DFT results

## a-InGaZnO (In:Ga:Zn = 1:1:4), O atom (of a hydroxyl; neighbours Zn at 2.16 Å (which has 5 O), In at 2.20 Å (6 O), In at 2.26 Å (6 O); H at 0.977 Å; 0.98 Å from the defect) at interstitial H (charge +1; as a hydroxyl; nearest metals Zn at 2.5 Å, Zn at 2.5 Å, In at 2.6 Å, Zn at 2.7 Å and In at 2.7 Å)
r2SCAN with a full core hole results
remark: such values missed their lab check; a learned potential made the glass; includes a lasting rearrangement of the glass
shift in the O K-edge absorption threshold with respect to the same atom without the defect: 1.79 eV
E_centroid(with defect) − E_centroid(without defect) for the same atom's O K-edge absorption: 1.04 eV

## amorphous In2O3, O atom (neighbours In at 2.07 Å (which has 5 O), In at 2.17 Å (6 O), In at 2.24 Å (6 O); 2.66 Å from the defect) at an O vacancy (charge +2; the missing O was bonded to 4 In; nearest metals In at 2.1 Å, In at 2.2 Å, In at 2.3 Å, In at 2.7 Å and In at 3.5 Å)
r2SCAN with half a core hole results
remark: such values missed their lab check; a learned potential made the glass; the structure isn't a minimum in HSE06; includes a lasting rearrangement of the glass
shift in the O K-edge absorption threshold with respect to the same atom without the defect: -0.68 eV
E_centroid(with defect) − E_centroid(without defect) for the same atom's O K-edge absorption: -0.31 eV

## non-crystalline InGaZnO4, O atom (neighbours Ga at 1.81 Å (which has 4 O), Zn at 1.86 Å (3 O), Zn at 2.03 Å (4 O); 3.14 Å from the defect) at an O vacancy (charge 0; the missing O was bonded to 1 In, 1 Ga and 1 Zn; nearest metals In at 1.6 Å, Ga at 1.7 Å, Zn at 2.2 Å, Zn at 3.0 Å and Ga at 3.6 Å)
r2SCAN with half a core hole results
remark: such values missed their lab check; a learned potential made the glass
shift in the O K-edge absorption threshold with respect to the same atom without the defect: -0.48 eV
E_centroid(with defect) − E_centroid(without defect) for the same atom's O K-edge absorption: 0.05 eV

## a-InGaZnO (In:Ga:Zn = 2:1:2), O atom (neighbours In at 2.09 Å (which has 5 O), In at 2.12 Å (4 O), In at 2.23 Å (6 O), In at 2.47 Å (7 O); 2.52 Å from the defect) at an O vacancy (charge 0; the missing O was bonded to 3 In; nearest metals In at 1.8 Å, In at 1.9 Å, In at 2.5 Å, In at 3.2 Å and Zn at 3.5 Å)
r2SCAN with a full core hole results
remark: such values missed their lab check; a learned potential made the glass
shift in the O K-edge absorption threshold with respect to the same atom without the defect: -0.48 eV
E_centroid(with defect) − E_centroid(without defect) for the same atom's O K-edge absorption: -0.33 eV

## a-InGaZnO (In:Ga:Zn = 5:1:3), O atom (neighbours Zn at 1.97 Å (which has 4 O), In at 2.13 Å (5 O), In at 2.22 Å (4 O), In at 2.35 Å (6 O); 2.66 Å from the defect) at an O vacancy (charge 0; the missing O was bonded to 3 In and 1 Ga; nearest metals In at 2.0 Å, In at 2.1 Å, In at 2.3 Å, Ga at 2.6 Å and In at 3.5 Å)
r2SCAN with a full core hole results
remark: such values missed their lab check; a learned potential made the glass; it may ionize in a larger cell
shift in the O K-edge absorption threshold with respect to the same atom without the defect: -0.50 eV
E_centroid(with defect) − E_centroid(without defect) for the same atom's O K-edge absorption: -0.33 eV

## indium gallium oxide (amorphous, 3 In per 1 Ga), O atom (of a hydroxyl; neighbours In at 2.08 Å (which has 5 O), In at 2.19 Å (6 O); H at 0.970 Å; 0.97 Å from the defect) at interstitial H (charge +1; as a hydroxyl; nearest metals In at 2.6 Å, In at 2.6 Å, Ga at 2.8 Å, In at 2.8 Å and In at 3.2 Å)
r2SCAN with half a core hole results
remark: such values missed their lab check; a learned potential made the glass; includes a lasting rearrangement of the glass
shift in the O K-edge absorption threshold with respect to the same atom without the defect: 2.09 eV
E_centroid(with defect) − E_centroid(without defect) for the same atom's O K-edge absorption: 1.32 eV

## amorphous In-Ga-Zn oxide (In:Ga:Zn = 1:1:2), O atom (neighbours Zn at 1.92 Å (which has 4 O), Zn at 1.97 Å (6 O), In at 2.12 Å (5 O), Ga at 2.17 Å (6 O); 2.95 Å from the defect) at an O vacancy (charge 0; the missing O was bonded to 1 In, 1 Ga and 2 Zn; nearest metals Zn at 1.8 Å, Ga at 2.1 Å, In at 2.5 Å, Zn at 2.6 Å and Zn at 2.9 Å)
r2SCAN with a full core hole results
remark: such values missed their lab check; a learned potential made the glass
shift in the O K-edge absorption threshold with respect to the same atom without the defect: -0.74 eV
E_centroid(with defect) − E_centroid(without defect) for the same atom's O K-edge absorption: 0.03 eV

## a-InGaZnO (In:Ga:Zn = 3:1:2), O atom (neighbours Ga at 1.86 Å (which has 4 O), Ga at 1.96 Å (4 O), In at 2.27 Å (5 O), In at 2.57 Å (6 O); 2.08 Å from the defect) at an O vacancy (charge 0; the missing O was bonded to 1 In, 2 Ga and 1 Zn; nearest metals In at 1.7 Å, Ga at 2.0 Å, Zn at 2.1 Å, Ga at 2.2 Å and In at 3.7 Å)
r2SCAN with half a core hole results
remark: such values missed their lab check; a learned potential made the glass; it may ionize in a larger cell
shift in the O K-edge absorption threshold with respect to the same atom without the defect: -0.29 eV
E_centroid(with defect) − E_centroid(without defect) for the same atom's O K-edge absorption: -0.48 eV

## indium zinc oxide (amorphous, 1 In per 3 Zn), O atom (of a hydroxyl; neighbours Zn at 1.98 Å (which has 4 O), Zn at 2.09 Å (4 O), Zn at 2.13 Å (5 O); H at 1.026 Å; 1.03 Å from the defect) at interstitial H (charge +1; as a hydroxyl; nearest metals Zn at 2.3 Å, Zn at 2.3 Å, Zn at 2.5 Å, Zn at 2.5 Å and In at 2.6 Å)
r2SCAN with a full core hole results
remark: such values missed their lab check; a learned potential made the glass
shift in the O K-edge absorption threshold with respect to the same atom without the defect: 1.60 eV
E_centroid(with defect) − E_centroid(without defect) for the same atom's O K-edge absorption: 0.96 eV

## a-InGaZnO (In:Ga:Zn = 5:1:6), O atom (neighbours Ga at 1.86 Å (which has 4 O), Zn at 1.99 Å (4 O), Zn at 2.00 Å (5 O), In at 2.42 Å (6 O); 2.08 Å from the defect) at an O vacancy (charge +2; the missing O was bonded to 2 In and 2 Zn; nearest metals Zn at 2.3 Å, In at 2.4 Å, Zn at 2.5 Å, In at 2.6 Å and Zn at 3.0 Å)
LAK with a full core hole on r2SCAN geometries results
remark: such values missed their lab check; a learned potential made the glass
shift in the O K-edge absorption threshold with respect to the same atom without the defect: -0.01 eV
E_centroid(with defect) − E_centroid(without defect) for the same atom's O K-edge absorption: 0.17 eV

## amorphous In-Ga-Zn oxide (In:Ga:Zn = 3:1:1), O atom (neighbours Ga at 1.91 Å (which has 4 O), In at 2.16 Å (5 O), In at 2.18 Å (6 O), In at 2.33 Å (6 O); 2.5 Å from the defect) at an O vacancy (charge 0; the missing O was bonded to 3 In and 1 Ga; nearest metals In at 2.1 Å, In at 2.1 Å, Ga at 2.2 Å, In at 2.4 Å and In at 2.6 Å)
r2SCAN with half a core hole results
remark: such values missed their lab check; a learned potential made the glass; it may ionize in a larger cell
shift in the O K-edge absorption threshold with respect to the same atom without the defect: -0.82 eV
E_centroid(with defect) − E_centroid(without defect) for the same atom's O K-edge absorption: -0.22 eV

## amorphous Ga2O3, O atom (neighbours Ga at 1.87 Å (which has 4 O), Ga at 1.91 Å (4 O), Ga at 1.93 Å (5 O); 2.3 Å from the defect) at an O vacancy (charge +2; the missing O was bonded to 3 Ga; nearest metals Ga at 2.0 Å, Ga at 2.1 Å, Ga at 2.7 Å, Ga at 3.0 Å and Ga at 3.0 Å)
LAK with a full core hole on r2SCAN geometries results
remark: such values missed their lab check; a learned potential made the glass
shift in the O K-edge absorption threshold with respect to the same atom without the defect: 0.45 eV
E_centroid(with defect) − E_centroid(without defect) for the same atom's O K-edge absorption: 0.11 eV